the reactant complex for gas-phase abstraction from Ta(CH3)3Cl2 by NH2 to give Ta(CH2)(CH3)2Cl2 and NH3 (doublet spin state) was studied in r2SCAN-D4//ωB97X-D3(BJ) (remark: not checked against measurements), where its enthalpy at 298 K relative to the separated reactants equals -111.9 kJ/mol. Within hybrid DFT (HSE06), a vacancy on the nitrogen sublattice paired with aluminum-site zirconium in wurtzite aluminum nitride (charge 0, spin 1, about Cs symmetry, nucleus: Al with 4 N at 1.88 to 1.90 Å, 3.31 Å from the atom with the most spin, mean of 2 alike) (remark: the isotropic part lacks core polarization) is found to have an isotropic ²⁷Al hyperfine coupling a of 4.86 MHz and an axial ²⁷Al hyperfine coupling b (A∥ = a + 2b) of 0.58 MHz.